DFT results

TiGdNaO4 (Ama2) by r2SCAN+U → theoretical least direct gap 3.77 eV
ZnBaSbAs (P4/nmm) by r²SCAN → net magnetic moment 0.00 μB per atom
pyrite-type PbO2 (Pa-3) by PBE → net magnetic moment 0.00 μB per atom
ZrIr (Pnma) by r²SCAN → formation energy -0.95 eV per atom
SrAgTeCl (P4/nmm) by HSE06 → theoretical least direct gap 2.38 eV
P5O9Br3 (P1) by r2SCAN+D4 → theoretical band gap 3.84 eV
NbSc2LaBa2O9 (P-3m1) by r²SCAN → density 5.94 g/cm³, energy above competing phases 60 meV/atom, cohesive energy 6.70 eV/atom
Hf2Pd2In (P42/mnm) by PBE → volume 19.3 Å³ per atom
AuPt6La2 (R-3m) by r²SCAN → shear modulus 57 GPa, Young's modulus 154 GPa
Ag2SmGe2 (I4/mmm) by r²SCAN → formation energy -0.45 eV per atom
chalcopyrite In0.5Ga0.5P by evGW0 → theoretical band gap 2.08 eV [measured: In0.5Ga0.5P (phase not stated): band gap = 1.83 eV (p-type)]
CsAlTiO4 (Imm2) by r²SCAN → volume 18.4 Å³ per atom